Calculated properties

At the LDA level, a two-dimensional (2D) nanosheet of Ti4S4Te3Se (biaxial strain ε_∥ = +4.8%) shows an average nearest-neighbor distance ⟨d_NN⟩ of 2.498 Å, a thickness excluding van der Waals radii of 3.028 Å, a shortest Se–neighbor distance in the first coordination shell of 2.564 Å and a longest Se bond length in the first coordination shell of 2.564 Å. At the PBE+D3(BJ) level, NaGaS2 in P-6m2 (on the lattice of InGaS2) shows an average nearest-neighbor distance ⟨d_NN⟩ of 2.467 Å and a ⟨d⟩ from the Na site to its 4 NNs of 2.726 Å. At the r2SCAN level, In2AlSb3 in C2221 (on the lattice of Ga2AlSb3) shows an average nearest-neighbor distance ⟨d_NN⟩ of 2.614 Å and a ⟨d⟩ from the In site to its 4 NNs of 2.716 Å. According to PBEsol, rhombohedral FeS in #166 (constrained to the MnS lattice) has an average nearest-neighbor distance ⟨d_NN⟩ of 2.517 Å and a ⟨d⟩ from the Fe site to its 6 NNs of 2.517 Å. At the PBEsol level, CoNiSi2 in P21 (-3% uniaxial strain along [100], other dimensions held) shows an average nearest-neighbor distance ⟨d_NN⟩ of 2.290 Å, a shortest Ni–neighbor distance in the first coordination shell of 2.294 Å and a longest Ni bond length in the first coordination shell of 2.723 Å. At the PBE level, trigonal ordered Ga0.5Al0.5N in #156 (+1.5% shear, axes [0001] and [1-100]) shows an average nearest-neighbor distance ⟨d_NN⟩ of 1.925 Å, a shortest N–neighbor distance in the first coordination shell of 1.910 Å and a longest N bond length in the first coordination shell of 1.987 Å. At the PBEsol level, TiNbMoSi6 in P2 (+2.4% biaxial strain in the (001) plane, other dimensions held) shows an average nearest-neighbor distance ⟨d_NN⟩ of 2.582 Å, a shortest Nb–neighbor distance in the first coordination shell of 2.637 Å and a longest Nb bond length in the first coordination shell of 2.795 Å. At the PBEsol level, a two-dimensional (2D) nanosheet of ordered Mg0.5Zn0.5Br2 (constrained to the MgCdBr4 lattice) shows an average nearest-neighbor distance ⟨d_NN⟩ of 2.652 Å, a thickness excluding van der Waals radii of 2.892 Å and a ⟨d⟩ from the Zn site to its 6 NNs of 2.645 Å. According to PBE, monoclinic Si4CGe3 in #6 (+3.6% strain along the [001] axis, no transverse cell relaxation) has an average nearest-neighbor distance ⟨d_NN⟩ of 2.230 Å, a shortest C–neighbor distance in the first coordination shell of 1.947 Å and a longest C bond length in the first coordination shell of 2.239 Å. According to r2SCAN+D3(BJ), TaMo3S8 in Imm2 (+4.5% biaxial strain in the (010) plane, other dimensions held) has an average nearest-neighbor distance ⟨d_NN⟩ of 2.449 Å, a shortest Mo–neighbor distance in the first coordination shell of 2.443 Å and a longest Mo bond length in the first coordination shell of 2.451 Å. At the PBE level, tetragonal GdSeS in #129 (+3.38% shear, axes [100] and [001]) shows an average nearest-neighbor distance ⟨d_NN⟩ of 2.826 Å, a shortest S–neighbor distance in the first coordination shell of 2.825 Å and a longest S bond length in the first coordination shell of 2.919 Å. According to r2SCAN, PtNi3Al4 in P4/mmm (+3.6% shear strain between [001] and [110]) has an average nearest-neighbor distance ⟨d_NN⟩ of 2.464 Å, a shortest Pt–neighbor distance in the first coordination shell of 2.601 Å and a longest Pt bond length in the first coordination shell of 3.123 Å. According to PBEsol, rhombohedral MgCaGe2Si2 in #160 (-4.5% strain along the [1-100] axis, no transverse cell relaxation) has an average nearest-neighbor distance ⟨d_NN⟩ of 2.551 Å, a shortest Ge–neighbor distance in the first coordination shell of 2.421 Å and a longest Ge bond length in the first coordination shell of 2.450 Å. At the r2SCAN+D3(BJ) level, monoclinic Hf2S2SeTe in #8 (+2.25% shear, axes [010] and [100]) (remark: doubtful: the cells may differ in a second way, such as a distortion that only some of them made, so their differences needn't come from the stated change) shows an average nearest-neighbor distance ⟨d_NN⟩ of 2.603 Å, a shortest Te–neighbor distance in the first coordination shell of 2.809 Å and a longest Te bond length in the first coordination shell of 2.898 Å. According to r2SCAN+D3(BJ), monoclinic Bi2Y2Se3Te3 in #8 (-4.5% biaxial strain parallel to (100), zero out-of-plane strain) has an average nearest-neighbor distance ⟨d_NN⟩ of 2.876 Å, a shortest Te–neighbor distance in the first coordination shell of 2.940 Å and a longest Te bond length in the first coordination shell of 3.209 Å. At the PBEsol level, orthorhombic Cu2Pt in #58 (constrained to the PtGe2 lattice) shows an average nearest-neighbor distance ⟨d_NN⟩ of 2.497 Å and a ⟨d⟩ from the Cu site to its 4 NNs of 2.526 Å.